Crystal & Space group & System & Theory & Remark & Result & measured \\
\hline
BaH$_{4}$O$_{2}$Br$_{2}$ & C2/m, monoclinic & - & HSE06+BSE & - & binding energy of the lowest direct exciton 1.231 eV; energy of the lowest bright exciton 4.875 eV; refractive index at 589 nm with excitons 1.720 & BaH4O2Br2 (monoclinic, C2/c): refractive index 1.7266 (anisotropic crystal) \\
Hf2VS2Se4 & P3m1 & on the lattice of Hf2TaS2Se4 & rev-vdW-DF2 & - & calculated band gap 0.0 eV & - \\
GdKSe$_{2}$ & R$\bar{3}$m, rhombohedral & - & MACE-MPA-0 (machine-learned potential) & - & bulk modulus 32 GPa & - \\
S$_3$SeVW & P3m1 & under 4 GPa pressure & r2SCAN+D3(BJ) & - & change in volume -6.691 % & - \\
NbV$_{2}$Ge$_{2}$Si$_{4}$ & Fmm2, orthorhombic & - & PBEsol & - & density of states within about 0.2 eV of the Fermi level 0.386 states/eV per atom; shear modulus (Hill average) 127.2 GPa; Young's modulus (Hill average) 305.4 GPa; Poisson's ratio (Hill average) 0.201; longitudinal speed of sound in a polycrystal 7.492 km/s; transverse speed of sound in a polycrystal 4.584 km/s & - \\
Zr2TaC2 & C2/c & - & BEEF-vdW & - & formation energy -0.7 eV per atom & - \\
PuGa & I4/mmm, tetragonal & - & r2SCAN & - & magnetic moment 2.8 μB per atom & - \\
alpha-BaCu$_{2}$Se$_{2}$ & - & ε$_{biax}$ = +3% in the (001) plane, all other strains zero & LDA & - & energy relative to the unstrained cell 17.24 meV/atom; mean in-plane stress, positive in tension 4.268 GPa & - \\
Y$_{3}$PtCd$_{2}$ & P$\bar{3}$m1, trigonal & - & r2SCAN & - & density 7.910 g/cm³; mean distance to the nearest neighbour 3.092 Å; lattice constant a 5.123 Å; lattice constant c 6.341 Å; mean distance from the Cd site to its 14 nearest neighbours 3.354 Å & - \\
WMo2NbO8 & P2/m & on the lattice of WMo2VO8 & r2SCAN & - & mean distance to the nearest neighbour 1.939 Å; mean distance from the Nb site to its 6 nearest neighbours 2.009 Å & - \\
CrSBr & Pmmn & on the lattice of CrSCl & PBEsol+DMFT & - & largest lasting moment of a d shell in the paramagnet 3.095 μB; largest instantaneous moment of a d shell 3.302 μB & - \\
Zr4Se3S & C2 & - & GFN1-xTB (tight binding) & - & bulk modulus 57 GPa & - \\
AlNiO$_{3}$ & R3c, rhombohedral & - & r2SCAN & doubtful: two programs disagree under PBEsol & spin polarisation near the Fermi level 100 % & - \\
Cr3Cu7 & C2/m & - & PBEsol & not the ground state & formation energy 0.3 eV per atom & - \\
Al$_{3}$GaInSb$_{5}$ & R3m & R3m atomic arrangement with 7% mixed pairs & r2SCAN & - & energy relative to the R3m order with 14% unlike pairs 0.158 meV/atom & - \\
Ta$_{2}$Se$_{3}$ & P2$_{1}$/m, monoclinic & -0.75% (100) biaxial strain & HISS & - & density of states within about 0.2 eV of the Fermi level 0.253 states/eV per atom; energy relative to the unstrained cell 1.475 meV/atom; mean in-plane stress, positive in tension -1.464 GPa & - \\